1. BaAuZn (Cmcm): r2SCAN meta-GGA density 7.921 g/cm^3, avg. NN distance r_NN 2.933 angstrom, length of lattice vector a 4.638 angstrom, cell length b 7.958 angstrom, lattice parameter c 9.081 angstrom, ⟨d_NN⟩ (Ba site, 16-fold coordination) 3.769 angstrom
2. manganese tribromide (R-3), AFM, alternating (10-10) planes: optPBE-vdW cell volume per atom 29 A^3/atom